{"formula": "CrNbRuSe6", "sg": "Pc", "xc": "r2SCAN+rVV10", "density [g/cc]": 6.46, "E_hull (compound itself excluded from the hull) [meV per atom]": 56, "cohesion energy [eV per atom]": 4.42}
{"formula": "BiSbTe3", "sg": "P21/m, #11", "xc": "r2SCAN+rVV10", "density [g/cc]": 6.93, "E_hull (compound itself excluded from the hull) [meV per atom]": -1, "cohesion energy [eV per atom]": 2.75}
{"formula": "Pt2TeSe4", "sg": "P-1, #2", "case": "no spin", "xc": "r2SCAN+rVV10", "density [g/cc]": 8.16, "cohesion energy [eV per atom]": 4.00}
{"formula": "RuCsO2", "sg": "Cmcm, #63", "xc": "DFT-r2SCAN", "density [g/cc]": 4.49, "E_hull (compound itself excluded from the hull) [meV per atom]": 91, "cohesion energy [eV per atom]": 4.39}